- zinc-blende SiGe (F-43m), P on Ge's site next to a vacancy of Si, an ordered alloy, charge 0, spin 1/2, about Cs symmetry, nucleus: Si with 4 Ge at 2.39 to 2.41 Å, 2.4 Å from the atom with the most spin, mean of 2 alike: DD-PBE0 on HSE06 geometries Voronoi atomic spin population ρ 0.044 electrons
- bare NiAl(110), O atom (bonded to C, and to Al of the surface; one of 2 alike) of intact adsorbed W(CO)6, coverage 1.08 per nm²: r²SCAN+rVV10 (remark: at best metastable, as a reacted form is lower) bond length d(O-C) 1.24 Å, adsorbate–surface O–Al bond length 1.96 Å, height relative to the topmost heavy atom of the surface before adsorption 2.0 Å
- shorted metal-ferroelectric-metal structure of Pca2_1 HfO2(001) with C-terminated TaC(111) as top and bottom electrodes, 8 cation planes thick, rock-salt TaC strained to fit the film, single domain, polarization counted from cubic fluorite, at the interface that the polarization points away from: r²SCAN+rVV10 (remark: not checked against measurements; an electrode reconstructed; an interface reacted) areal density of O(film)–C(electrode) contacts 5.1 per nm², d_min(O_film–C_electrode) 1.30 Å, average O–C contact length (O in the film, C in the electrode) 1.34 Å, areal density of O(film)–Ta(electrode) contacts 8.9 per nm², d_min(O_film–Ta_electrode) 2.06 Å, average O–Ta contact length (O in the film, Ta in the electrode) 2.18 Å
- monoclinic HfO2 (P21/c), Ru on Hf's site, charge -2, atom: O with 3 Hf at 2.06 to 2.11 Å, 2.9 Å from the defect: HSE06 ΔSCF on r²SCAN geometries (remark: such values missed their lab check) O 1s BE shift referenced to the same crystallographic site in the pristine host -1.18 eV, ΔEB(O 1s) relative to the perfect-crystal O site average -0.92 eV
- lone tungsten atom on a free-standing one-layer h-BN membrane with a 21.8° pentagon/heptagon tilt grain boundary of the N-N bonded type, adsorbed from above, 96-atom sheet supercell: HSE06+rVV10 on r²SCAN+rVV10 geometries (remark: the cell has a second, opposite boundary) highest occupied molecular orbital (HOMO) energy with respect to the vacuum on the atom's side of the sheet -4.34 eV, LUMO level, with the atom-side vacuum level as zero -2.31 eV
- the gas-phase dissociation Rh(acac)(cod) → Rh(cod) + acac, acac: acetylacetonato, cod: 1,5-cyclooctadiene: B2GP-PLYP-D3(BJ)//ωB97X-D3(BJ) (remark: not checked against measurements) bond dissociation energy at 0 K 4.51 eV
- reaction SiCH3* → CH3* + Si* on Si-terminated ZrSi2(021) (axes c < a < b): harmonic transition-state theory on RPBE//rev-vdW-DF2 log10 of the forward rate constant in s⁻¹ at 200 °C -7.2, log10 of the forward rate constant in s⁻¹ at 300 °C -3.8, log10 of the forward rate constant in s⁻¹ at 400 °C -1.4, log10 of the site-normalized backward rate constant in s⁻¹ at unit coverages, 300 °C -3.2
- P in place of one Ta atom 1.2 Å below the Si-terminated TaSi2(10-12) surface, P relaxes off the site: BEEF-vdW on rescaled rev-vdW-DF2 geometries (remark: the same calculation in rev-vdW-DF2 missed its lab check on pure metals; metastable, as the impurity lies lower away from the site) substitution energy of P for Ta (P referenced to gas-phase PH3 minus 3/2 H2, Ta to solid Ta) 2.18 eV
- beta-trisilicon tetranitride, native silicon interstitial (Si_i), N↑ − N↓ equivalent to 0 μB at q = +2 and 1 μB at q = +1: HSE configuration-coordinate difference ΔQ between the q = +2 and q = +1 equilibrium geometries 2.43 amu^½ Å, max. atomic displacement, +2/+1 0.37 Å
- tetragonal TiAlN2 (I4_1/amd), interstitial platinum atom (Pt_i), atomically ordered alloy: optB86b-vdW on r²SCAN geometries (remark: not checked against measurements) E_sol(Pt) vs. bulk Pt 9.26 eV
- amorphous Al2O3 with 7.2 OH per 100 Å² of surface, reaction [C11H19O2]* + Mo(CO)6 → [C11H19O2]Mo(CO)5* + CO at a full inhibitor layer of 2,2,6,6-tetramethyl-3,5-heptanedione (enol) (bound by Hthd + OH* → C11H19O2* + H2O; 1.8 per nm²), less one molecule per cell,, 1.11 nm² surface unit cell, gas-phase pressure of 10 Pa: transition-state theory on rev-vdW-DF2//r²SCAN+rVV10 (remark: not checked against measurements; one patch of a glass that a learned potential made; the slab has a lower form; with estimated vibrations) log10(r_net / s⁻¹) per site at 150 °C, competing reactions neglected -16.4, log10(r_net / s⁻¹) per site at 250 °C, competing reactions neglected -13.5, log10(r_net / s⁻¹) per site at 350 °C, competing reactions neglected -11.4
- the reaction CH3CH(CH3)NC(CH3)NC(CH2)CH2* + O* → CH3CH(CH2)NC(CH3)NC(CH2)CH2* + OH* on Cu(111): RPBE//rev-vdW-DF2 ETS − EIS, with the reactants adsorbed separately as the initial state 1.30 eV
- protolysis reaction TiF4(g) + (CH3)3CNH2(g) → Ti((CH3)3CNH)F3(g) + HF(g): transition-state theory with Eckart tunneling on PW6B95-D3(BJ)//ωB97X-D3(BJ) (remark: the same calculation in ωB97M-V missed its lab check on rates) log10 of the high-pressure-limit rate constant (cm³ molecule⁻¹ s⁻¹) at 100 °C -23.4, log10 of the high-pressure-limit rate constant (cm³ molecule⁻¹ s⁻¹) at 200 °C -21.5, log10 of the high-pressure-limit rate constant (cm³ molecule⁻¹ s⁻¹) at 300 °C -20.3, log10 of the high-pressure-limit rate constant (cm³ molecule⁻¹ s⁻¹) at 400 °C -19.4
- (101)-oriented α-cristobalite SiO2 with a single-silanol surface concentration of 4.9 × 10¹⁴ cm⁻², O atom (in C4H9Cl2HfO; bonded to C and Hf; accepting an H bond from O) of the adsorbed product of the step O-HfCl3* + tBuOH → O-HfCl2(OtBu)* + HCl (earlier: HfCl4 binds at O-H and loses Cl as HCl), coverage = 0.61/nm2: PBEsol ΔSCF on r²SCAN+rVV10 geometries (remark: its lab check passed, but had no case like this; the product may have lower forms) O 1s BE (vs. E_vac of the adsorbate-free surface, one-point calibration to experiment) 537.04 eV, O 1s chemical shift referenced to the substrate's own O 1s line -0.91 eV
- wurtzite AlN with Ga on 16.7% of the cation sites and Lu on 16.7% of the cation sites, stress-free, one quasi-random Al32Ga8Lu8N48 cell: LDA (remark: the same calculation in r2SCAN+rVV10 missed its lab check) εxx^∞ (x ⊥ c) 5.18, out-of-plane optical dielectric constant (parallel to c) 5.35
- an isolated pair of neutral K and As atoms, lowest electronic state found, head-on collision, by centre-of-mass energy: scalar-relativistic LDA (remark: not checked against measurements) distance of closest approach r0 at E = 1 eV 2.053 Å, distance of closest approach r0 at E = 3 eV 1.840 Å, distance of closest approach r0 at E = 10 eV 1.563 Å, distance of closest approach r0 at E = 30 eV 1.303 Å, distance of closest approach r0 at E = 100 eV 1.021 Å, distance of closest approach r0 at E = 300 eV 0.757 Å